{"compound": "Nb3AsTe3", "space_group": "P6_3/m", "method": "r²SCAN+rVV10", "ΔHf [eV/atom]": -0.64}
{"compound": "RaGa4O7", "space_group": "Pnma", "method": "r2SCAN meta-GGA", "ΔHf [eV/atom]": -2.27}